Computed values

Formula; Symmetry; Case; Functional; Modulus of rigidity (G) [GPa]; Modulus of elasticity in tension [GPa]
VTaCN; R3m; -; r²SCAN; 164; 417
Hg₃La₉N₄; P4/mmm; ISPIN = 1; r²SCAN; 39; 101
GdScAl2; Fm-3m; -; r²SCAN; 37; 94
LuIrSe3; Pnma; -; r²SCAN; 27; 75
ZrBiO₃F₃; R3; ISPIN = 1; r²SCAN; 35; 76
SnScLi; P6₃/mmc; -; r²SCAN; 43; 104
Al₃CuPt₂Y₃; P6̄2m; ISPIN = 1; r²SCAN; 45; 119
PbMgC₂O₆; R3̄; -; r²SCAN; 38; 101
BeNi₂W₂B; Pmn2₁; -; r²SCAN; 175.6; 439
PtTa; Pmma; -; GGA-PBE; 102.5; 270
UO₃ (uranium trioxide); Pm3̄m; -; r2SCAN+U; 66.6; 176
PdRhZr₂; P4/mmm; -; r²SCAN; 28; 80
half-Heusler LiMgSb; F-43m; -; r2SCAN+rVV10; 10; 28
Be₃EuO₄; P6̄2c; -; GGA-PBE; 79.6; 200
GaOs₆B₃; P6̄m2; -; r²SCAN; 203; 509
NiScBN; P4/nmm; -; GGA-PBE; 104; 265